DFT results

Formula & Space group & System & Functional & Magnetic moment of In in the lowest-energy state [Bohr magnetons] & Relaxation volume in the lowest-energy state [Å³] & d$_{min}$(In-Si) in the lowest-energy configuration [angstrom] & d$_{min}$(In-Ta) in the lowest-energy configuration [angstrom] \\
\hline
TaSi$_2$ & P6$_2$22 & In$_\text{i}$ migration & DFT-r2SCAN & 0 & 27.1 & 2.64 & 2.72 \\